Computed values

- ordered TaAs0.5P0.5 (Imm2, no. 44): PBEsol unit-cell edge length a 3.350 angstrom, lattice parameter b 3.391 angstrom, c-axis lattice parameter 11.45 angstrom